Simulation summary

| crystal | case | method | remark | transition level above valence band of amorphous InGaZnO4 (0/-1) [eV] |
|---|---|---|---|---|
| V_Si close to the interface of amorphous SiO2 deposited on amorphous InGaZnO4 | distance from interface 1 into the amorphous SiO2: 1.8 Å | TASK | one site in one model; a metastable level in HSE06; includes a wider rearrangement of the stack; the same calculation in HSE06 missed its lab check | 0.93 |